Calculated properties

The etch step (*O)SiF3 + HF(g) + iPrOH(g) → *OH + CH3(CH(CH3)(OH))(g) + SiF4(g) (HF breaking the last Si-O back bond, with iPrOH as the proton's relay; once the site has reacted with 1 HF) on α-quartz SiO2(0001) with 9.7 geminal silanols per nm² (1.44 nm² cell) was studied in r²SCAN+rVV10 (remark: not checked against measurements), where its co-adsorption energy of both molecules before reaction (negative if bound) equals -1.50 eV, its reaction energy (from the separated reactants to the separated products) equals -0.22 eV, its reaction energy (from the separated reactants to the adsorbed products, before desorption) equals -0.93 eV and its desorption energy of both gaseous products equals 0.71 eV.
The etch step (*Si)Ge(OH)3 + H2O(g) + H2O(g) → *SiH + Ge(OH)4(g) + H2O(g) (H2O breaking the last Ge-Si back bond, with a second H2O as the proton's relay; once the site has reacted with 2 H2O) on H/Si0.5Ge0.5(100)-(2×1) at a coverage of one H on each dimer atom (at the Ge that starts bonded to O at 1.78, O at 1.79, O at 1.80 and Si at 2.40 Å, whose 2.40 Å bond breaks, 1.22 nm² cell) was studied in HSE06-D3(BJ)//r²SCAN+rVV10 (remark: not checked against measurements; one random arrangement of the alloy), where its co-adsorption energy of both molecules before reaction (negative if bound) equals -0.95 eV.
Within HSE06-D3(BJ)//r²SCAN+rVV10 with a ωB97M-V cluster correction, the etch step (*Ge)2(*GeH)Ge(OH) + HF(g) + HF(g) → (*Ge)2GeF(OH) + *GeH2 + HF(g) (HF breaking the Ge-Ge dimer bond, with a second HF as the proton's relay) on Ge(100)-(2×1), with one OH and one H on each dimer, and every OH on the same side of the row (at the Ge that starts bonded to O at 1.80, Ge at 2.44, Ge at 2.45 and Ge at 2.51 Å, whose 2.51 Å bond breaks, 1.28 nm² cell) (remark: not checked against measurements) is found to have a co-adsorption energy of both molecules before reaction (negative if bound) of -1.53 eV, a reaction energy (from the separated reactants to the separated products) of -0.54 eV, a reaction energy (from the separated reactants to the adsorbed products, before desorption) of -0.90 eV and a desorption energy of the gaseous product of 0.37 eV.
The etch step (*N)2(*NH)Si(OH) + HF(g) + NH3(g) → (*N)2(*NH)SiF + H2O(g) + NH3(g) (HF replacing OH, with NH3 as the proton's relay) on OH/NH-terminated β-Si3N4(0001) (6.0 OH/nm², 6.0 NH/nm²) (1.50 nm² cell) was studied in HSE06-D3(BJ)//r²SCAN+rVV10 (remark: not checked against measurements; a proton is already shared or passed in the adsorbed state; the surface is metastable, as it has a lower form), where its co-adsorption energy of both molecules before reaction (negative if bound) equals -1.42 eV.